Computed values

Task: estimate the r²SCAN result for scheelite-type barium tungstate(001).
Answer: ionization potential 7.20 eV

Task: estimate the r²SCAN result for Ba2MgO3(010) in C2/c, monoclinic.
Answer: ionization potential 2.93 eV

Task: estimate the r2SCAN+rVV10 result for beryllium nitride(111) in Ia-3, cubic.
Answer: ionization potential 4.77 eV

Task: estimate the r²SCAN result for SiTeS(101) in C2/m, monoclinic.
Answer: ionization potential 5.85 eV

Task: estimate the r2SCAN+rVV10 result for ullmannite-type IrSbS(100).
Answer: ionization potential 5.15 eV

Q: What does r2SCAN+rVV10 give for Tl8S3Cl2(100) in C2/m, monoclinic?
A: The ionization potential is 5.30 eV.

Task: estimate the r²SCAN result for AgIn3As2Te2(001) in P-4m2, tetragonal.
Answer: ionization potential 5.51 eV

Q: What does r²SCAN give for TlTaTeO6(0001) in P312, trigonal?
A: The ionization potential is 6.27 eV.

Task: estimate the r²SCAN result for Mg4Ti3O10(100) in Pbca, orthorhombic.
Answer: ionization potential 7.07 eV

Task: estimate the r2SCAN+D4 result for silicon monosulfide(010) in Cmc21, orthorhombic.
Answer: ionization potential 5.17 eV

Task: estimate the r²SCAN result for CaGe4O9(100) in C2, monoclinic.
Answer: ionization potential 7.43 eV

Task: estimate the r2SCAN+rVV10 result for the (201) surface of Bi3Se4Br in C2/m.
Answer: ionization potential 5.61 eV